Computed values

## monoclinic PtNiGe2 in P21/c, -2.4% [001] uniaxial strain
GGA-PBEsol results
calculated band gap: 0.00 eV

## monoclinic HfZrTi2N2 in P21, under biaxial strain of -3.6% in the (010) plane
DFT-LDA results
calculated band gap: 0.00 eV

## monoclinic ScYAl2N4 in P2/m
GGA-PBEsol results
bulk modulus: 214 GPa

## monoclinic MgPb3S2Se2 in Cm
PET-OMAD-S (machine-learned potential) results
bulk modulus: 52 GPa